Calculated properties

harmonic transition-state theory on r²SCAN+rVV10//rev-vdW-DF2 gives the reaction RuCl4* + Zn* → RuCl3* + ZnCl* on Ru(0001) (remark: the same calculation in rev-vdW-DF2 missed its lab check on barriers; the saddle is only one stage's, and another may be higher; a lower path, on which other bonds change too, may exist; DFT didn't follow the whole path) a log10 of the forward rate constant in s⁻¹ (200 °C, per site at unit coverages) of 4.9, a log10 of the forward rate constant in s⁻¹ (300 °C, per site at unit coverages) of 6.4, a log10 of the forward rate constant in s⁻¹ (400 °C, per site at unit coverages) of 7.5 and a log10 of the backward rate constant in s⁻¹ (300 °C, per site at unit coverages) of 9.9.
harmonic transition-state theory on RPBE//rev-vdW-DF2 predicts that the reaction MoCp(CO)2(NO)* → MoCp(CO)(NO)* + CO* on Mo(110) precovered with 11.4 H per nm² (supercell area of 1.75 nm²) (remark: an adsorbed state may be short-lived; the barrier may be too high, as the path starts above the reactants' lowest state; may be too fast, as any rise to the separated fragments isn't counted) has a log10 of the forward rate constant in s⁻¹ (200 °C) of -0.1, a log10 of the forward rate constant in s⁻¹ (300 °C) of 2.2 and a log10 of the forward rate constant in s⁻¹ (400 °C) of 3.8.
harmonic transition-state theory on RPBE//rev-vdW-DF2 predicts that the H-elimination step cyclo[CCH(O)CH2CH2CCHCH2CH]* → cyclo[CCH(O)CH2CH2CCHCHCH]* + H* on an Rh(111) slab has a log10 of the forward rate constant in s⁻¹ (200 °C) of 7.7, a log10 of the forward rate constant in s⁻¹ (300 °C) of 8.6, a log10 of the forward rate constant in s⁻¹ (400 °C) of 9.3 and a log10 of the backward rate constant in s⁻¹ (300 °C, per site at unit coverages) of 2.6.